Calculated properties

- Ta$_{4}$FeC$_{2}$ (Cmcm, #63): r²SCAN energy of formation -0.49 eV per atom
- ordered Hf$_{0.5}$Ti$_{0.5}$O$_{2}$ (I$\bar{4}$m2, #119): r²SCAN electrons per atom (filled shells, Hf 5d) 1.7, band centre from the valence band top (filled shells, Hf 5d) -3.50 eV, electrons per atom (filled shells, Ti 3d) 1.9, band centre from the valence band top (filled shells, Ti 3d) -3.19 eV, electrons per atom (filled shells, O 2p) 4.9, band centre from the valence band top (filled shells, O 2p) -2.38 eV
- ordered FrI₀.₂₅Cl₀.₇₅ (Cmmm): r²SCAN+rVV10 shifted to the HSE06 gap refractive index at long wavelengths 1.65, electronic permittivity 2.73, refractive index at 589 nm 1.68, birefringence at long wavelengths 0.003, birefringence at 589 nm 0.004, Abbe number 37
- RaCaSn (Pnma, #62): r²SCAN electron mass (along b) 0.15 m_e, electron mass (along c) 0.46 m_e, electron mass (along a) 0.76 m_e